Formula	Symmetry	Case	Functional	Remark	Result
CrWB2	Amm2	+2.4% biaxial strain in the (100) plane	DFT (r2SCAN)	-	near-Fermi-level density of states (DOS, window half-width ≈ 0.2 eV) 0.581 states/eV per atom; mean Fermi velocity ⟨v_F⟩ 4.186 10⁵ m/s
TiVO4	I-4m2, #119	-	DFT (r2SCAN)	-	near-Fermi-level density of states (DOS, window half-width ≈ 0.2 eV) 0.507 states/eV per atom; near-E_F spin polarization 99.90 %; largest on-site spin moment 1.036 μB
Ir2PtNiSi4	Amm2	-3.6% biaxial strain in the (010) plane, other dimensions held	DFT-PBE	-	near-Fermi-level density of states (DOS, window half-width ≈ 0.2 eV) 0.300 states/eV per atom
A-type europium(III) oxide	-	-	DFT-PBEsol	-	near-Fermi-level density of states (DOS, window half-width ≈ 0.2 eV) 1.747 states/eV per atom; near-E_F spin polarization 100 %; largest on-site spin moment 6.046 μB
AgAl3	Pm-3m	on the lattice of CuAl3	DFT-PBEsol	-	near-Fermi-level density of states (DOS, window half-width ≈ 0.2 eV) 0.333 states/eV per atom; mean Fermi velocity ⟨v_F⟩ 12.55 10⁵ m/s; shear modulus (VRH average) 41.10 GPa; polycrystalline Young's modulus (Hill) 112.7 GPa; stiffness matrix element C11 226.5 GPa; stiffness matrix element C12 105.0 GPa
MgCu2-type ScAl2	-	-	revPBE	-	near-Fermi-level density of states (DOS, window half-width ≈ 0.2 eV) 0.604 states/eV per atom
MoReS2Se2	P-6m2, #187	-	PBE+D3(BJ)+SOC	-	near-Fermi-level density of states (DOS, window half-width ≈ 0.2 eV) 0.406 states/eV per atom
GaSn3	Fm-3m	at 6 GPa	TPSS	doubtful	near-Fermi-level density of states (DOS, window half-width ≈ 0.2 eV) 0.575 states/eV per atom; mean Fermi velocity ⟨v_F⟩ 11.25 10⁵ m/s
NbRu2Pt	Fm-3m, #225	-	DFT-PBEsol	-	near-Fermi-level density of states (DOS, window half-width ≈ 0.2 eV) 1.325 states/eV per atom; mean Fermi velocity ⟨v_F⟩ 3.226 10⁵ m/s
molybdenum ditelluride	-	two-dimensional structure, both in-plane lattice constants changed by +1.6%	DFT-PBEsol	-	near-Fermi-level density of states (DOS, window half-width ≈ 0.2 eV) 0.240 states/eV per atom; energy relative to the unstrained structure 6.607 meV atom⁻¹; mean normal membrane stress (tension positive) 1.895 N/m
Ti3HfCP3	R3m, #160	-4.5% axial strain along [0001] at fixed cross-section	DFT-PBE	-	near-Fermi-level density of states (DOS, window half-width ≈ 0.2 eV) 0.489 states/eV per atom; energy relative to the unstrained structure 23.95 meV atom⁻¹; uniaxial stress (+ tensile, − compressive) -11.70 GPa
W7Nb	P-4m2, #115	-	DFT-PBE	doubtful	near-Fermi-level density of states (DOS, window half-width ≈ 0.2 eV) 0.443 states/eV per atom
zirconium monochloride	R-3m, #166	-	LDA (VWN)	doubtful	near-Fermi-level density of states (DOS, window half-width ≈ 0.2 eV) 0.248 states/eV per atom
Ag3Cd3Sn2	Pmm2, #25	-	DFT-PBE	-	near-Fermi-level density of states (DOS, window half-width ≈ 0.2 eV) 0.318 states/eV per atom
WC-type tantalum nitride	-	[1-100] axis strained uniaxially by +2.4%	r2SCAN+SOC	-	near-Fermi-level density of states (DOS, window half-width ≈ 0.2 eV) 0.016 states/eV per atom
vanadium disulfide	-	two-dimensional structure, both in-plane lattice constants changed by +1.2%	DFT (LDA)	doubtful	near-Fermi-level density of states (DOS, window half-width ≈ 0.2 eV) 0.786 states/eV per atom; largest on-site spin moment 0.000 μB
TiW3	R-3m, #166	-	DFT-PBE	-	near-Fermi-level density of states (DOS, window half-width ≈ 0.2 eV) 0.863 states/eV per atom; mean Fermi velocity ⟨v_F⟩ 4.790 10⁵ m/s
Nb2CAs MAX phase	P63/mmc	-1.2% biaxial strain in the (0001) plane	WC	-	near-Fermi-level density of states (DOS, window half-width ≈ 0.2 eV) 0.372 states/eV per atom
YMnGa	P4/nmm, #129	-	DFT-PBEsol	-	near-Fermi-level density of states (DOS, window half-width ≈ 0.2 eV) 0.911 states/eV per atom; near-E_F spin polarization -43.99 %; shear modulus (VRH average) 36.52 GPa; polycrystalline Young's modulus (Hill) 95.93 GPa; stiffness matrix element C11 130.4 GPa; stiffness matrix element C12 60.25 GPa
CoAg2Al	P3m1, #156	at p = 10 GPa	LDA (VWN)	-	near-Fermi-level density of states (DOS, window half-width ≈ 0.2 eV) 0.620 states/eV per atom; mean Fermi velocity ⟨v_F⟩ 4.175 10⁵ m/s; near-E_F spin polarization -18.52 %; largest on-site spin moment 0.692 μB
ordered Hf0.25Ti0.75	Imm2, #44	[100] axis strained uniaxially by +1.2%	DFT-PBE	-	near-Fermi-level density of states (DOS, window half-width ≈ 0.2 eV) 1.072 states/eV per atom; mean Fermi velocity ⟨v_F⟩ 2.612 10⁵ m/s
Sn2Si3C4Ge	R3m	-	revTPSS	-	near-Fermi-level density of states (DOS, window half-width ≈ 0.2 eV) 0.179 states/eV per atom
TiMoC2	P4/mmm, #123	-	DFT-PBEsol	-	near-Fermi-level density of states (DOS, window half-width ≈ 0.2 eV) 0.402 states/eV per atom; mean Fermi velocity ⟨v_F⟩ 6.368 10⁵ m/s
HfMoSe5	I4mm, #107	at p = 1 GPa	revPBE	-	near-Fermi-level density of states (DOS, window half-width ≈ 0.2 eV) 0.612 states/eV per atom
AgCu2Al	F-43m, #216	-	rev-vdW-DF2	-	near-Fermi-level density of states (DOS, window half-width ≈ 0.2 eV) 0.268 states/eV per atom; mean Fermi velocity ⟨v_F⟩ 12.54 10⁵ m/s
WMoN2	P3m1	-	DFT-PBE	-	near-Fermi-level density of states (DOS, window half-width ≈ 0.2 eV) 0.639 states/eV per atom
NiCoB2	I-4m2, #119	-	DFT (r2SCAN)	-	near-Fermi-level density of states (DOS, window half-width ≈ 0.2 eV) 0.312 states/eV per atom
Ta2Nb2WC5	R-3m, #166	+2% biaxial strain in (0001), no Poisson relaxation	DFT-PBE	doubtful: the k-mesh, or the interpolation on it, may be too coarse	near-Fermi-level density of states (DOS, window half-width ≈ 0.2 eV) 0.387 states/eV per atom
NiGeS2	P-3m1, #164	same cell size and shape as NiPtS2	RPBE	-	near-Fermi-level density of states (DOS, window half-width ≈ 0.2 eV) 0.596 states/eV per atom; mean Fermi velocity ⟨v_F⟩ 4.499 10⁵ m/s
W2CoAl5	P4/mmm, #123	+1.5% axial strain along [100] at fixed cross-section	PW91	-	near-Fermi-level density of states (DOS, window half-width ≈ 0.2 eV) 0.419 states/eV per atom; near-E_F spin polarization -53.84 %; largest on-site spin moment 1.263 μB; energy relative to the unstrained structure 2.594 meV atom⁻¹; uniaxial stress (+ tensile, − compressive) 3.628 GPa
HfWTi3C5	R3m, #160	[0001] axis strained uniaxially by +3%	DFT-PBE	-	near-Fermi-level density of states (DOS, window half-width ≈ 0.2 eV) 0.207 states/eV per atom
ScHfCu2	P4/mmm	+1% uniaxial strain along [100]	DFT (r2SCAN)	-	near-Fermi-level density of states (DOS, window half-width ≈ 0.2 eV) 0.944 states/eV per atom; energy relative to the unstrained structure 0.426 meV atom⁻¹; uniaxial stress (+ tensile, − compressive) 0.753 GPa